{"compound": "In-doped a-Hf0.50Si0.50/Si contact sample 3 (dopant on Si site 2, layer 2, coordination: 1 Hf + 4 Si)", "method": "a tunnelling model on r²SCAN (VASP, relaxed)", "log10 of the specific contact resistance in Ω cm²": -8.97}
{"compound": "P for Si in plane 5 (site 1, with 4 Si as neighbours) at a contact of amorphous Ti0.33Si0.67 on Si, sample 1", "method": "a tunnelling model on r²SCAN (VASP, relaxed)", "log10 of the specific contact resistance in Ω cm²": -9.55}
{"compound": "Ga for Ge in plane 3 (site 1, with 4 Ge as neighbours) at a contact of amorphous Ti0.50Ge0.50 on Ge, sample 2", "method": "a tunnelling model on r²SCAN (VASP, relaxed)", "log10 of the specific contact resistance in Ω cm²": -9.28}
{"compound": "a-Zr0.50Si0.50/Si interface model 3 with C_Si in plane 3 (site 1, 4 Si in the first shell)", "method": "a tunnelling model on r²SCAN (VASP, relaxed)", "log10 of the specific contact resistance in Ω cm²": -9.28}